Simulation summary

We ran r²SCAN on CaNd3Sc4Te8 [P63mc] and found that its volume is 28.7 Å³/atom.

We ran r²SCAN+rVV10 on PtTe5 [P-3m1] and found that its bulk modulus is 40 GPa.

We ran r²SCAN on RbK3Si8 [P6/mmm] and found that its energy of formation is 0.03 eV/atom.

When Ba6Sn2NCl [P21/c] is calculated with HSEsol, the net moment is 0.00 μB/atom.

When Pd2Au3 [C2/m] is calculated with PBEsol, the net moment is 0.00 μB/atom.

We ran r²SCAN on Sc3MoN4 [P2/c] and found that its density is 5.46 g/cm³, its energy above competing phases is -7 meV/atom and its cohesive energy is 6.39 eV/atom.

When ThOs2P2 [Pnma] (temperature: 300) is calculated with r²SCAN, the lattice thermal conductivity in its best direction at 300 K by the Boltzmann equation in r2SCAN is 12.10 W/(m K), the mean lattice thermal conductivity with one isotope of each element at 300 K by the Boltzmann equation in r2SCAN is 10.01 W/(m K), the share of the heat-carrying phonons' scattering that is by four-phonon collisions at 300 K by the Boltzmann equation in r2SCAN is 6.8 %, the free path beyond which half of the heat is carried at 300 K by the Boltzmann equation in r2SCAN is 61.7 nm, the lattice thermal conductivity along a at 300 K by the Boltzmann equation in r2SCAN is 9.04 W/(m K) and the lattice thermal conductivity along b at 300 K by the Boltzmann equation in r2SCAN is 12.10 W/(m K).

We ran r²SCAN+rVV10 on Cs2Te2S [Pnma] and found that its largest acousto-optic figure of merit for longitudinal sound is 10151.6 10⁻¹⁵ s³/kg, its largest Brillouin figure n⁷p²/ρv is 7401.7 10⁻⁹ m² s/kg, its change of the mean refractive index with pressure is 267.95 10⁻³ per GPa and its largest stress-optic coefficient is 922.9 per TPa.

We ran r²SCAN on actinium mononitride (AcN) [P63mc] and found that its density is 8.02 g/cm³ and its cohesive energy is 5.45 eV/atom.

We ran r²SCAN on a (001)-oriented surface of SrPd2Al2 [P4/nmm] and found that its surface energy is 1.05 J/m2.

When a (104)-oriented surface of Sc2Cd2O [P4/nmm] is calculated with r²SCAN+rVV10, the work function is 3.79 eV.

We ran HSE06 on half-Heusler TaIrSn (temperature: 300) and found that its lattice thermal conductivity in its best direction at 300 K by the Boltzmann equation in HSE06 is 23.31 W/(m K), its mean lattice thermal conductivity with one isotope of each element at 300 K by the Boltzmann equation in HSE06 is 23.80 W/(m K), its share of the heat-carrying phonons' scattering that is by four-phonon collisions at 300 K by the Boltzmann equation in HSE06 is 5.0 %, its free path beyond which half of the heat is carried at 300 K by the Boltzmann equation in HSE06 is 68.5 nm, its lattice thermal conductivity along a at 300 K by the Boltzmann equation in HSE06 is 23.31 W/(m K) and its lattice thermal conductivity along b at 300 K by the Boltzmann equation in HSE06 is 23.31 W/(m K).